Computed values

a calculation of effective masses (r²SCAN on HSE06's structure, without spin-orbit coupling) gives cubic Cs2F6Ge (space group Fm-3m) a minimum energy spacing between the highest and second-highest valence bands near the band edge of 0.00 eV, an absolute VBM offset between spin channels of 0.00 eV and a splitting between the top two valence bands at the VBM of 0.00 eV.